Compound & Space group & System & Method & Remark & Result \\
\hline
CuNiCoSi & F$\bar{4}$3m, no. 216 & Au incorporated on the Co sublattice, 1 in 8 & EV93 & doubtful & cell spin magnetic moment 5.344 Bohr magnetons \\
Zr$_{2}$I$_{5}$Cl & Amm2, no. 38 & Te incorporated on the I sublattice (site 2 of 3), 20% Te & r2SCAN+rVV10 & doubtful & cell spin magnetic moment 0.500 Bohr magnetons; maximum local spin moment 0.141 Bohr magnetons \\
Mg3CdSe4 & P-43m & Sb substituting for Se, 1 in 16 & r2SCAN+rVV10 & - & cell spin magnetic moment 1 Bohr magnetons; maximum local spin moment 0.312 Bohr magnetons \\
TiO$_{2}$-II & Pbcn, no. 60 & Er incorporated on the Ti sublattice, 1 in 16 & r2SCAN & - & cell spin magnetic moment 4 Bohr magnetons; maximum local spin moment 3.291 Bohr magnetons \\
delafossite GaCuO$_{2}$ & - & Au incorporated on the Ga sublattice, 14.3% Au & r2SCAN & - & cell spin magnetic moment 2 Bohr magnetons; maximum local spin moment 0.796 Bohr magnetons \\
chalcopyrite AlAgS$_{2}$ & - & Mo incorporated on the Ag sublattice, 1 in 8 & r2SCAN & - & cell spin magnetic moment 5 Bohr magnetons; maximum local spin moment 3.308 Bohr magnetons \\
SnTiZrS$_{6}$ & P3m1, no. 156 & neutral Ti vacancy, 36-atom cell & r2SCAN+rVV10 & doubtful: the moment doesn't fit the electron count, so bands are partly filled on this k-mesh & cell spin magnetic moment 0.667 Bohr magnetons; maximum local spin moment 0.125 Bohr magnetons \\
Al$_{3}$In$_{4}$P$_{7}$ & R3m, no. 160 & neutral P vacancy (site 5 of 7), 42-atom cell & SOGGA & doubtful: the moment doesn't fit the electron count, so bands are partly filled on this k-mesh & cell spin magnetic moment 0.625 Bohr magnetons; maximum local spin moment 0.050 Bohr magnetons \\
K5F4Cl & R-3m & neutral K vacancy (site 2 of 3), 40-atom cell & PBEsol & - & cell spin magnetic moment 1 Bohr magnetons; maximum local spin moment 0.271 Bohr magnetons \\
AuCrF$_{6}$ & R$\bar{3}$, no. 148 & Ni incorporated on the Cr sublattice, 1 in 4 & PBEsol+U & - & cell spin magnetic moment 8 Bohr magnetons; maximum local spin moment 2.245 Bohr magnetons \\
α-Sb$_{2}$Te$_{3}$ & - & Cr incorporated on the Sb sublattice, 1 in 14 & r2SCAN+rVV10 & - & cell spin magnetic moment 3 Bohr magnetons; maximum local spin moment 3.309 Bohr magnetons \\
V$_{5}$Cs$_{2}$O$_{13}$ & I4mm, no. 107 & S incorporated on the O sublattice (site 4 of 4), 1 in 26 & PBEsol & - & cell spin magnetic moment 1.984 Bohr magnetons; maximum local spin moment 0.458 Bohr magnetons \\
SbTaO$_{4}$ & Pnna, no. 52 & N incorporated on the O sublattice (2-fold site), 3.12% N & LAK & - & cell spin magnetic moment 1 Bohr magnetons; maximum local spin moment 0.571 Bohr magnetons \\
Ga$_{8}$Te$_{3}$Se$_{3}$S$_{2}$ & Cm, no. 8 & neutral Ga vacancy (site 5 of 8), 32-atom cell & HSE06+D3(BJ) & doubtful & cell spin magnetic moment 0.500 Bohr magnetons; maximum local spin moment 0.188 Bohr magnetons \\
ilmenite-type SnCaO$_{3}$ & - & Ag incorporated on the Ca sublattice, 1 in 8 & PBEsol & - & cell spin magnetic moment 1 Bohr magnetons; maximum local spin moment 0.384 Bohr magnetons \\
Zn3V2O8 & Cmce & In substituting for Zn (site 1 of 2), 1 in 6 & r2SCAN+D3(BJ)-ATM & - & cell spin magnetic moment 1 Bohr magnetons; maximum local spin moment 0.382 Bohr magnetons \\